An In atom (bonded to 6 O at 2.14 to 2.29 Å) in amorphous InGaZnO4 of low density (4.75 g/cm³) (defect-free, quenched sample 8) was studied in HSE06 on r2SCAN geometries (remark: such values missed their lab check, which had only other elements; a learned potential made the glass; the sign means little, as η is near 1), where its quadrupole coupling C_Q of ¹¹⁵In equals -144 MHz.